DFT results

When YSc2Zr [C2/m, No. 12] is calculated with r²SCAN, the elastic constant C46 is -1.5 GPa.
When magnesium metasilicate post-perovskite is calculated with r²SCAN, the mean Mg Bader volume is 4.5 Å^3, the mean Si Bader volume is 2.5 Å^3 and the mean O Bader volume is 11.2 Å^3.